Simulation summary

According to r2SCAN meta-GGA, Ni$_2$HfB$_2$ (space group I4/mmm, #139) has an atomic volume of 10.1 Å^3/atom.
At the r2SCAN meta-GGA level, InCu$_2$Zr$_2$ (space group Cmmm, #65) shows a modulus of elasticity in shear of 51.7 GPa, a Young's modulus of elasticity of 134 GPa, a Poisson's ratio ν of 0.30, a volumetric mass density of 7.77 g/cm^3, an inverse volume compressibility of 110 GPa and an elastic anisotropy (universal index) of 1.5.
According to r2SCAN meta-GGA, Ir$_{12}$RhMn$_3$ (space group P4/mmm, #123) (remark: metallic, and in good metals electrons carry most of the heat) has a B/G of 1.66, a speed of longitudinal sound waves of 5.32 km/s, a transverse elastic wave velocity v$_t$ of 3.08 km/s, an average acoustic velocity of 3.42 km/s, a Debye temperature θ$_D$ of 422 K and a theoretical minimum κ$_L$ of 1.1 W/mK.
At the r2SCAN meta-GGA level, PrLi$_2$K$_5$F$_{10}$ (space group Pnma, #62) shows a heat of formation of -3.34 eV/atom.
According to r2SCAN meta-GGA, Au$_6$AgMn (space group Amm2, #38) has a ħω_p of 6.21 eV, a square root of the mean-square Fermi velocity of 8.90 ×10⁵ m/s, a ρ$_{0λ}$ product of 11.9 ×10⁻¹⁶ Ω m², a minimum unscreened plasma frequency of 5.46 eV, a largest principal plasma frequency of 6.75 eV and a product of bulk resistivity and mean free path (ρ$_{0λ}$) along the optimal axis of 10.6 ×10⁻¹⁶ Ω m².
According to r2SCAN meta-GGA, Al$_3$FeLa$_3$Si$_2$ (space group P-62m, #189) has a ρ × λ (worst axis) of 94.0 ×10⁻¹⁶ Ω m².
According to HSE06 hybrid DFT, GaBa$_5$I$_5$ (space group C2/m, #12) has a calculated SOC-corrected band gap of 0.00 eV.
According to r2SCAN meta-GGA, Co$_2$CaC$_2$ (space group I4/mmm, #139) has a Fermi-level density of states of 0.22 per eV per atom.